Simulation summary

Within transition-state theory on rev-vdW-DF2//r2SCAN+rVV10, the reaction NH2* + aniline → NHPh* + NH3 on NH₂-terminated α-cristobalite SiO₂(101) (4.9 NH₂/nm²) (A = 1.63 nm², P = 10 Pa) (remark: this method missed its lab check on sticking probabilities; the slab has a lower form; the surface is metastable, as it has a lower form) is found to have an Arrhenius activation energy of the reaction from the adsorbed state at 250 °C of 1.38 eV, a log10(k/s⁻¹) from the adsorbed state at 250 °C of -1.6, a log10(k_rev/s⁻¹) at 250 °C of -1.2 and a decadic logarithm of the reaction probability per incident molecule at 250 °C of -13.4.